First-principles data

interstitial O near the Si(001)/HfO$_{2}$ interface, 0.6 Å into the Si from interface 2, the lower (001) face of Si against HfO2, bonded to 2 Si at charge 0, bonded to 1 Hf + 1 Si at charge -2 by HSE (remark: one site in one model; one charge is only metastable; includes a wider rearrangement of the stack; its rebonding leaves an atom further out short of a bond; the defect moves or rebonds away from this site; its depth differs with its charge; this method missed its lab check; includes rebonding) -> total mass-weighted displacement, 0/-1 13.4 amu^½ Å
tetragonal STO, Mn-for-Ti substitution, total magnetic moment 4 μB for q = -1 and 5 μB for q = -2 by r²SCAN (remark: one charge would lose its carrier to a band; depends on the cell's size; may include a distortion of the host itself) -> offset ΔQ of the potential energy curve minima for charge states -1 and -2 5.12 amu^½ Å, max. atomic displacement, -1/-2 0.27 Å
wurtzite AlN (P63mc), Mn on Al's site, net spin 2 μB at charge +2 and 3 μB at charge +1 by HSE -> offset ΔQ of the potential energy curve minima for charge states +2 and +1 1.10 amu^½ Å, max. atomic displacement, +2/+1 0.14 Å
4H-SiC (P63mc), P on C's site next to interstitial C, on the quasi-cubic site of C, net spin 1 μB at charge +2 and 0 μB at charge +1, in a metastable form at charge +1 by r²SCAN (remark: the pair isn't bound at some charges) -> offset ΔQ of the potential energy curve minima for charge states +2 and +1 1.51 amu^½ Å, max. atomic displacement, +2/+1 0.34 Å
low quartz (silica), H interstitial complexed with a Ge-for-Si substitution, total magnetic moment 1 μB for q = 0 and 0 μB for q = -1 by r²SCAN (remark: it has rearranged away from the named sites; one charge is never the lowest (negative U)) -> offset ΔQ of the potential energy curve minima for charge states 0 and -1 5.29 amu^½ Å, max. atomic displacement, 0/-1 0.44 Å
hexagonal gallium nitride, Ga vacancy complexed with a S-for-N substitution, total magnetic moment 1 μB for q = -1 and 0 μB for q = -2 by HSE -> offset ΔQ of the potential energy curve minima for charge states -1 and -2 1.64 amu^½ Å, max. atomic displacement, -1/-2 0.11 Å
hexagonal lanthana, Bi-for-La substitution, total magnetic moment 1 μB for q = +1 and 0 μB for q = 0 by r²SCAN (remark: one charge is never the lowest (negative U)) -> offset ΔQ of the potential energy curve minima for charge states +1 and 0 1.71 amu^½ Å, max. atomic displacement, +1/0 0.14 Å
an O vacancy near the interface of amorphous Al2O3 on ZnO(11-20), 1.3 Å into the amorphous Al2O3 from interface 2, at a site bonded to 2 Al + 1 Zn by HSE (remark: one site in one model; one charge is only metastable; a lower structure may be missing; this method missed its lab check; includes rebonding) -> total mass-weighted displacement, +2/0 8.6 amu^½ Å
monoclinic ZrO2 (P21/c), As on O's site, on the O site with 3 Zr neighbours at a mean 2.09 Å, net spin 0 μB at charge +3 and 1 μB at charge +2, in a metastable form at charge +3 by HISS (remark: it has rearranged away from the named sites; one charge is never the lowest (negative U)) -> offset ΔQ of the potential energy curve minima for charge states +3 and +2 4.96 amu^½ Å, max. atomic displacement, +3/+2 0.54 Å
monoclinic hafnia (P2$_{1}$/c, no. 14), O vacancy complexed with a Sc-for-Hf substitution, O sublattice position coordinated by 3 Hf atoms, mean separation 2.08 Å, total spin magnetization 1 μB (charge state +2), 0 μB (charge state +1) by HSE -> offset ΔQ of the potential energy curve minima for charge states +2 and +1 3.13 amu^½ Å, max. atomic displacement, +2/+1 0.25 Å
rocksalt magnesium oxide, Zn-for-Mg substitution, total magnetic moment 1 μB for q = +1 and 0 μB for q = 0 by DD-r²SCAN -> offset ΔQ of the potential energy curve minima for charge states +1 and 0 1.19 amu^½ Å, max. atomic displacement, +1/0 0.10 Å
rutile TiO2 (P42/mnm), Os on Ti's site, net spin 3 μB at charge +1 and 2 μB at charge 0 by HSE (remark: depends on the cell's size) -> offset ΔQ of the potential energy curve minima for charge states +1 and 0 2.39 amu^½ Å, max. atomic displacement, +1/0 0.13 Å
β-silicon nitride, Ti-for-Si substitution complexed with a C-for-Si substitution, net spin moment: 0 μB for charge 0, 1 μB for charge -1, metastable defect configuration for charge -1 by HISS -> offset ΔQ of the potential energy curve minima for charge states 0 and -1 1.07 amu^½ Å, max. atomic displacement, 0/-1 0.09 Å
an As vacancy near the interface of HfO2 on Ga-terminated GaAs(001), 7.6 Å into the GaAs from interface 1, the upper cation-terminated (001) face of GaAs against HfO2, at a site bonded to 4 Ga by HSE (remark: one site in one model; one charge is only metastable; this method missed its lab check; includes rebonding) -> total mass-weighted displacement, +3/+1 14.2 amu^½ Å
α-aluminum oxide (R$\bar{3}$c, no. 167), As-for-Al substitution, net spin moment: 1 μB for charge -3, 0 μB for charge -4, metastable defect configuration for charge -3 by r²SCAN (remark: one charge is never the lowest (negative U); an unsure charge correction) -> offset ΔQ of the potential energy curve minima for charge states -3 and -4 5.09 amu^½ Å, max. atomic displacement, -3/-4 0.54 Å
Si on Hf's site near the interface of monoclinic HfO2(001) on amorphous SiO2, 3.9 Å into monoclinic HfO$_{2}$ from interface 1, site bonded to 7 O by HSE (remark: one site in one model; includes a wider rearrangement of the stack; involves a charge at which the stack's own anions bond to each other; this method missed its lab check; includes rebonding) -> total mass-weighted displacement, +2/0 13.8 amu^½ Å
interstitial H near the SiO$_{2}$/GaN(1$\bar{1}$00) interface, 2.9 Å inside a-SiO$_{2}$ from interface 2, coordinated by 1 O (q = +1) or 2 Ga (q = -1) by HSE (remark: one site in one model; one charge is only metastable; its depth differs with its charge; this method missed its lab check; includes rebonding) -> total mass-weighted displacement, +1/0 4.3 amu^½ Å
cassiterite (tin dioxide), Ir-for-Sn substitution, total magnetic moment 2 μB for q = +1 and 1 μB for q = 0 by HSE -> offset ΔQ of the potential energy curve minima for charge states +1 and 0 1.16 amu^½ Å, max. atomic displacement, +1/0 0.05 Å
C (Fd-3m), Au on C's site, net spin 2 μB at charge +1 and 3 μB at charge 0 by HISS (remark: the spin is unsure) -> offset ΔQ of the potential energy curve minima for charge states +1 and 0 1.16 amu^½ Å, max. atomic displacement, +1/0 0.08 Å
rutile germania, W-for-Ge substitution, total magnetic moment 0 μB for q = +2 and 1 μB for q = +1 by HSE -> offset ΔQ of the potential energy curve minima for charge states +2 and +1 1.20 amu^½ Å, max. atomic displacement, +2/+1 0.08 Å
zinc-blende AlAs (F-43m), Cr on Al's site, net spin 2 μB at charge +1 and 3 μB at charge 0 by HISS (remark: may be a broken-symmetry spin state) -> offset ΔQ of the potential energy curve minima for charge states +1 and 0 2.32 amu^½ Å, max. atomic displacement, +1/0 0.11 Å
extra O atom at an interstitial site near the amorphous HfO$_{2}$/amorphous In$_{2}$O$_{3}$ interface, 1.4 Å deep in the a-In$_{2}$O$_{3}$ layer measured from interface 1, with bonds to 2 In and 1 O when charged +2, and to 4 In when charged -2 by HSE (remark: one site in one model; the glass itself may hold the carrier; not converged with the cell's size; this method missed its lab check; includes rebonding) -> total mass-weighted displacement, 0/-2 21.8 amu^½ Å
bixbyite scandia, Al-for-Sc substitution, 6-fold O-coordinated Sc site, mean distance 2.12 Å, total magnetic moment 1 μB for q = +1 and 0 μB for q = 0, metastable configuration for q = 0 by HISS -> offset ΔQ of the potential energy curve minima for charge states +1 and 0 2.84 amu^½ Å, max. atomic displacement, +1/0 0.41 Å
wurtzite BeO (P63mc), B on Be's site, net spin 1 μB at charge -2 and 0 μB at charge -3, in a metastable form at charge -3 by HSE (remark: it has rearranged away from the named sites; one charge is never the lowest (negative U)) -> offset ΔQ of the potential energy curve minima for charge states -2 and -3 2.10 amu^½ Å, max. atomic displacement, -2/-3 0.27 Å
c-boron arsenide, vanadium-for-B substitution, net spin moment: 2 μB for charge 0, 3 μB for charge -1, metastable defect configuration for charge -1 by DD-r²SCAN -> offset ΔQ of the potential energy curve minima for charge states 0 and -1 3.08 amu^½ Å, max. atomic displacement, 0/-1 0.24 Å
an As vacancy near the interface of pseudomorphic In0.5Ga0.5P on GaAs(001), 4.9 Å into the GaAs from interface 1, at a site bonded to 4 Ga by HSE (remark: one site in one model; the defect moves or rebonds away from this site; not converged with the cell's size; this method missed its lab check; includes rebonding) -> total mass-weighted displacement, -1/-3 21.2 amu^½ Å
zinc-blende SiGe (F-43m), interstitial H next to interstitial O, an ordered alloy, net spin 0 μB at charge +1 and 1 μB at charge 0, in a metastable form at charge 0 by HSE (remark: one charge is never the lowest (negative U); one charge would lose its carrier to a band; depends on the cell's size) -> offset ΔQ of the potential energy curve minima for charge states +1 and 0 0.81 amu^½ Å, max. atomic displacement, +1/0 0.06 Å
Al vacancy near the interface of Si$_{3}$N$_{4}$ on the polar faces of Al$_{0.25}$Ga$_{0.75}$N, 5.8 Å deep in Al$_{0.25}$Ga$_{0.75}$N, measured from interface 1 (metal-polar (0001) face of Al$_{0.25}$Ga$_{0.75}$N against Si$_{3}$N$_{4}$), 4 N neighbours by HSE (remark: one site in one model; the defect moves or rebonds away from this site; this method missed its lab check; includes rebonding) -> total mass-weighted displacement, +3/0 11.4 amu^½ Å
c-silicon, Cr interstitial complexed with Au at a substitutional site, total magnetic moment 3 μB for q = 0 and 4 μB for q = -1 by DD-r²SCAN -> offset ΔQ of the potential energy curve minima for charge states 0 and -1 1.75 amu^½ Å, max. atomic displacement, 0/-1 0.08 Å
HfZrO4 (Pc), vacancy of O next to a vacancy of Zr, on the O site with 1 Hf + 2 Zr neighbours at a mean 2.11 Å, net spin 1 μB at charge +1 and 0 μB at charge 0, in a metastable form at charge +1 by HSE -> offset ΔQ of the potential energy curve minima for charge states +1 and 0 3.13 amu^½ Å, max. atomic displacement, +1/0 0.18 Å
ZB gallium arsenide, Au-for-Ga substitution, total magnetic moment 3 μB for q = +1 and 2 μB for q = 0 by HSE (remark: the spin is unsure; one charge would lose its carrier to a band) -> offset ΔQ of the potential energy curve minima for charge states +1 and 0 2.94 amu^½ Å, max. atomic displacement, +1/0 0.12 Å
Mg_Hf near the a-HfO$_{2}$/a-InGaZn$_{4}$O$_{7}$ interface, at a depth of 0.7 Å in amorphous HfO$_{2}$ from interface 1, 5-fold coordinated by O by HSE (remark: one site in one model; a metastable level; involves a charge at which the stack's own anions bond to each other; not converged with the cell's size; this method missed its lab check; includes rebonding) -> total mass-weighted displacement, +2/+1 9.0 amu^½ Å